{"formula": "alpha-GeTe", "sg": "R3m", "case": "interstitial Li (Liᵢ)", "xc": "DD-RSH-CAM", "d_min(Li–Te), q = +1 [Å]": 2.69}